Calculated properties

| Formula | Symmetry | System | Method | Remark | Magnetic moment [μ_B/atom] |
|---|---|---|---|---|---|
| titanium molybdenum rhenium sulfide (TiMoReS6) | P3m1 | at 1 GPa | r²SCAN+rVV10 | - | 0.08 |
| Mn3FePd4 intermetallic | P2/m | +1% biaxial strain in the (001) plane | GGA-PBEsol | - | 2.03 |
| SiMnSe4 | C2/m | +1% biaxial strain in the (100) plane | rVV10 | - | 0.46 |
| VOH3 | Aem2 | - | HSE06+D3(BJ) | - | 0.40 |
| sodium lithium molybdenum oxide (NaLi2MoO4) | P-42c | - | r²SCAN | - | 0.12 |
| silver chromium fluoride (AgCrF5) | Immm | spins ferromagnetic | r²SCAN | - | 0.29 |
| TiCo4Al3 | I4/mmm | at 9 GPa | MGGAC | - | 0.16 |
| Fe3CoPtNi7 intermetallic | Pmm2 | - | optB86b-vdW | - | 1.24 |
| copper(II) chloride | - | ultrathin sheet, -1.2% uniaxial strain in its plane, at right angles to a shortest lattice vector | LDA | - | 0.00 |
| lanthanum vanadium oxide (La3V2O7) | I4/mmm | - | r²SCAN | not the ground state | 0.40 |
| barium lanthanum ruthenium oxide (Ba2LaRuO6) | R-3 | +0.8% uniaxial strain along [1-100] | r²SCAN | - | 0.30 |
| gold copper iron oxide (AuCuFe2O4) | P-6m2 | +1.2% biaxial strain in the (0001) plane | LDA | - | 0.95 |